| Compound | Symmetry | Theory | Average volume per atom [Å³ per atom] |
|---|---|---|---|
| BaSr3SSe3 | Pmmm | PET-MAD-S 1.6 (machine-learned potential) | 31 |
| LaCoAl | C2/m | MACE-MPA-0 (machine-learned potential) | 20 |